{"compound": "trigonal Co2AlSi2(01-11)/tetragonal InGaAs2(001) [zincblende (100)] interface", "method": "r2SCAN+rVV10", "shortest distance across [Å]": 2.38, "interface dipole [eV]": 0.40}
{"compound": "Fm-3m NdSe(100) on F-43m ZnS(110)", "method": "r2SCAN+rVV10 with HSE06 band edges", "remark": "this method failed a lab check: a barrier's change between two metals on one substrate; 4f levels left out", "electron barrier [eV]": 0.76, "hole barrier [eV]": 2.65}
{"compound": "Ba on ZnTe(001)", "method": "r²SCAN", "interface energy [J/m²]": -4.39}
{"compound": "Cmcm InI(010) on I-4 ZnAl2Se4(100)", "method": "r2SCAN+rVV10 with HSE06 band edges", "valence offset (film less substrate) [eV]": 2.69, "conduction offset (film less substrate) [eV]": 0.88}
{"compound": "junction between β-In0.25Ga1.75O3 and β-Al0.75In0.5Ga0.75O3, coherently strained to (010)-oriented β-Ga2O3", "method": "a dielectric-dependent hybrid with spin–orbit coupling", "remark": "this method failed a lab check: barrier for holes", "hole barrier from the first layer into the second [eV]": -0.077}
{"compound": "cubic SiGe(110) deposited on tetragonal AlGaAs2(112) [zincblende (110)], coincidence cell 2", "method": "r2SCAN+rVV10", "remark": "not checked against measurements", "valence offset (film less substrate) [eV]": 0.55, "conduction offset (film less substrate) [eV]": -0.14}
{"compound": "F-43m BN(110) on Fm-3m Cu(110)", "method": "r2SCAN+rVV10", "remark": "an idealized interface; this method failed its lab check", "inverse interface capacitance with relaxed ions [m²/F]": -3.8, "added equivalent oxide thickness with relaxed ions [Å]": -1.3}
{"compound": "Pnma Ca2GeO4(101) on P63/mmc MoTe2(0001)", "method": "r2SCAN+rVV10", "work of separation [J/m²]": 0.36, "shortest distance across [Å]": 3.07, "interface dipole [eV]": -0.68}
{"compound": "TaRu deposited on AlGaN2(0001)", "method": "r2SCAN with HSE06 band edges", "remark": "this method failed its lab check", "electron barrier [eV]": 1.49, "hole barrier [eV]": 2.69}
{"compound": "Cu as an interstitial at the interface of SiO2 on Si(001), abrupt model", "system": "1.69×10¹⁴ per cm²", "method": "HSE", "remark": "a nearly equal site gives another shift; energies inside the oxide are probably several eV too high; an idealized interface; this method failed its lab check", "energy relative to the main interface site (as an interstitial, in the interior of Si) [eV]": -0.13, "energy relative to the main interface site (as an interstitial, in the interface) [eV]": 0.00, "energy relative to the main interface site (as an interstitial, in the interior of SiO2) [eV]": 1.37}
{"compound": "Nb0.8B0.2O2.3/GaN stack", "method": "r2SCAN with hybrid band edges", "remark": "a learned potential made the glass", "hole barrier [eV]": 1.439}
{"compound": "TaSi2 deposited on α-Ga2O3(0001)", "method": "r2SCAN with HSE06 band edges", "remark": "this method failed its lab check", "electron barrier [eV]": 1.35, "hole barrier [eV]": 3.27}
{"compound": "Tc on amorphous ZrO2", "method": "r2SCAN with HSE06 band edges", "remark": "a learned potential made the glass; doubtful", "hole barrier [eV]": 3.656}
{"compound": "O interstitial at the CoSi2(001)/Si(001) interface with half an atomic plane of Co", "system": "1.69×10¹⁴ per cm²", "method": "HSE", "remark": "an idealized interface; the same calculation in r2SCAN failed its lab check", "shift of the electron barrier (doped less clean) [eV]": -0.01}
{"compound": "La5Si3 deposited on Si(001), with Zn segregated at the interface", "method": "r2SCAN with HSE06 band edges", "remark": "this method failed its lab check", "electron barrier [eV]": 0.26, "hole barrier [eV]": 0.86}
{"compound": "Cd(0001)/Ti5Si3(10−10) (Mn5Si3 structure) interface", "method": "r2SCAN+rVV10", "work of separation [J/m²]": 1.50, "work of adhesion (at most twice the metal's surface energy) [J/m²]": 0.92, "contact angle [degrees]": 0, "spacing [Å]": 2.25}